Simulation summary

Q: What does r2SCAN meta-GGA give for Ti3NbB4 (Pm) (-2.4% biaxial strain in the (010) plane)?
A: The N(E) within ~0.2 eV of E_F is 0.415 states/eV per atom.

Task: estimate the r2SCAN meta-GGA result for ordered Sn0.5Ge0.5Pb3 (P-42m, tetragonal) (-0.75% (001) biaxial strain).
Answer: N(E) within ~0.2 eV of E_F 0.217 states/eV per atom, elastic strain energy 0.579 meV atom⁻¹ and average in-plane stress (σ_xx + σ_yy)/2 (tensile > 0) -0.312 GPa

Task: estimate the GGA-PBEsol result for PdNiSn2 (Pmc2_1, orthorhombic) (under uniaxial strain of +3% in the [010] direction).
Answer: N(E) within ~0.2 eV of E_F 0.294 states/eV per atom and uniaxial normal stress (compression negative) 1.784 GPa

Q: What does GGA-PBEsol give for NbTaN2 (P-6m2)?
A: The N(E) within ~0.2 eV of E_F is 0.186 states/eV per atom and the Fermi velocity averaged over the Fermi surface is 4.727 10⁵ m/s.

Q: What does revPBE give for TaTiO4 (Cmmm)?
A: The N(E) within ~0.2 eV of E_F is 0.515 states/eV per atom, the spin polarisation of the electronic states near the Fermi level is 68.28 % and the largest local spin magnetic moment μ_spin is 0.576 μB.

Task: estimate the r2SCAN meta-GGA result for PbTa4C4Sn (P3m1, trigonal) (lattice fixed to that of GeTa4C4Sn).
Answer: N(E) within ~0.2 eV of E_F 0.174 states/eV per atom

Task: estimate the LDA (VWN) result for α-manganous sulfide (remark: not the ground state).
Answer: N(E) within ~0.2 eV of E_F 0.606 states/eV per atom, Fermi velocity averaged over the Fermi surface 5.301 10⁵ m/s, spin polarisation of the electronic states near the Fermi level -15.44 % and largest local spin magnetic moment μ_spin 3.917 μB
Experiment gives it an ordered moment of 5 μB (α, for Mn, low temperature, neutron diffraction).

Q: What does GGA-PBE give for Sn4SiGe5 (Imm2) (+3% uniaxial strain along [010], other dimensions held)?
A: The N(E) within ~0.2 eV of E_F is 0.123 states/eV per atom, the elastic strain energy is 6.717 meV atom⁻¹ and the uniaxial normal stress (compression negative) is 2.426 GPa.

Task: estimate the DFT-LDA result for InNaO (P4/mmm) (+1.2% biaxial strain in the (001) plane).
Answer: N(E) within ~0.2 eV of E_F 0.214 states/eV per atom, Fermi velocity averaged over the Fermi surface 5.610 10⁵ m/s, elastic strain energy 1.548 meV atom⁻¹ and average in-plane stress (σ_xx + σ_yy)/2 (tensile > 0) 1.281 GPa

Task: estimate the GGA-PBEsol result for Hf4C3N (Cmmm, orthorhombic) (under uniaxial strain of +1.5% in the [100] direction).
Answer: N(E) within ~0.2 eV of E_F 0.167 states/eV per atom, elastic strain energy 3.936 meV atom⁻¹ and uniaxial normal stress (compression negative) 7.023 GPa

Task: estimate the GGA-PBEsol result for GaAl2 (I4/mmm, tetragonal) (under uniaxial strain of -0.8% in the [100] direction) (remark: doubtful: the k-mesh, or the interpolation on it, may be too coarse).
Answer: N(E) within ~0.2 eV of E_F 0.344 states/eV per atom, Fermi velocity averaged over the Fermi surface 13.33 10⁵ m/s, elastic strain energy 0.246 meV atom⁻¹ and uniaxial normal stress (compression negative) -0.771 GPa

Task: estimate the DFT-LDA result for AgTlZn2H6 (P4/mmm, tetragonal) (external pressure of 5 GPa).
Answer: N(E) within ~0.2 eV of E_F 0.098 states/eV per atom

Q: What does GGA-PBE give for In2GaS3 (Immm) (+1.5% biaxial strain in the (001) plane)?
A: The N(E) within ~0.2 eV of E_F is 0.310 states/eV per atom, the elastic strain energy is 2.456 meV atom⁻¹ and the average in-plane stress (σ_xx + σ_yy)/2 (tensile > 0) is 1.280 GPa.

Q: What does GGA-PBEsol give for CaCoNiSb2 (I-4m2)?
A: The N(E) within ~0.2 eV of E_F is 0.817 states/eV per atom, the spin polarisation of the electronic states near the Fermi level is -29.55 % and the largest local spin magnetic moment μ_spin is 0.531 μB.

Q: What does TPSS give for Ge2SbGaTe5 (P3m1) (-2% biaxial strain in the (0001) plane)?
A: The N(E) within ~0.2 eV of E_F is 0.326 states/eV per atom.

Q: What does SCAN give for IrCoNi2Si4 (Pm) (-2.4% biaxial strain in the (001) plane)?
A: The N(E) within ~0.2 eV of E_F is 0.320 states/eV per atom.